Computed values

Q: What does r²SCAN + spin-orbit coupling give for CaF2-type cobalt disilicide (remark: not checked against measurements)?
A: The ρ₀λ figure of merit in the constant-mean-free-path approximation is 9.35 ×10⁻¹⁶ Ω m².

Task: estimate the RPBE//PBE0-D3(BJ) result for the gas-phase reaction CHF3 → CHF2 + F (remark: not checked against measurements).
Answer: molar enthalpy of reaction at 298 K 498.3 kJ mol⁻¹

Task: estimate the r²SCAN+rVV10 result for an IrAl(110)/FE-HfO2(001) (Pca2_1)/IrAl(110) junction at zero bias (short circuit) (8 cation planes thick, CsCl-type IrAl strained to fit the film, abrupt single-domain model, polarization counted from cubic fluorite, at the interface that the polarization points away from) (remark: not checked against measurements).
Answer: areal number density of film Hf to electrode Al contacts 11.5 per nm², minimum distance between Hf in the film and Al in the electrode 2.92 Å, average Hf(film)–Al(electrode) bond length 3.19 Å, areal number density of film Hf to electrode Ir contacts 12.7 per nm², minimum distance between Hf in the film and Ir in the electrode 2.97 Å and average Hf(film)–Ir(electrode) bond length 3.30 Å

Q: What does r²SCAN on HSE06 geometries give for an interstitial Ru atom (Ru_i) in m-hafnium oxide (charge +1, spin 1/2, about Ci symmetry, nucleus: O with 4 Hf at 2.13 to 2.28 Å, 3.37 Å from the atom with the most spin, mean of 2 alike)?
A: The electric quadrupole interaction constant eQV_zz/h of O-17 is -0.68 MHz and the spin-up minus spin-down electron count in the atom's Voronoi cell is 0.004 electrons.

Task: estimate the RPBE ΔSCF on r²SCAN+rVV10 geometries result for a Cl atom (in Cl3W; bonded to W, and to 2 Mo of the surface; Cl-W 2.44 Å, Cl-surface Mo 2.60 to 2.65 Å) of the adsorbed product of the step WCl4* → WCl3* + Cl* (earlier: WCl5 dissociates at its bond to Cl) on adsorbate-free Mo (110) facet (coverage 0.89 per nm²) (remark: its lab check passed, but had no case like this; the product may have lower forms).
Answer: E_B(Cl 2p3/2) (E_F = 0, calibrated to one experimental line) 199.72 eV

Q: What does a collision-limit estimate on ωB97M(2)//PBE0-D3(BJ) give for the gas-phase reaction Sn(NMe2)2 → Sn(NMe2) + NMe2 (remark: not checked against measurements)?
A: The upper-limit estimate of log10(k_∞ / s⁻¹) at T = 200 °C is -8.8, the upper-limit estimate of log10(k_∞ / s⁻¹) at T = 300 °C is -3.9 and the upper-limit estimate of log10(k_∞ / s⁻¹) at T = 400 °C is -0.5.

Task: estimate the ωB97M-V/SMD//B3LYP-D4 result for the first transition state in the aqueous cleavage of the Si-N bond of Si(NH2)2(OH)-NH2 (a cluster model of silicon nitride) by F⁻ (3 further explicit waters, etchant at 1 mol/L, associative path; at this point: Si-F forms).
Answer: WBI of the Si–N bond to the leaving group 0.72, IAO-derived charge of the silicon center 1.78 e, q_IAO(leaving N) -1.01 e and WBI of the forming Si–F bond 0.18

Q: What does r²SCAN+rVV10 give for substitutional C on the O site in freestanding BiOCl monolayer (remark: one charge is never the lowest in HSE06 (negative U); such values missed their lab check)?
A: The (2+/+) CTL above the VBM is 2.06 eV, the (2+/+) CTL below the CBM is 1.13 eV, the position of the +2/+1 defect transition level relative to E_vac is -5.65 eV, the (+/0) CTL above the VBM is 1.90 eV, the (+/0) CTL below the CBM is 1.29 eV and the position of the +1/0 defect transition level relative to E_vac is -5.81 eV.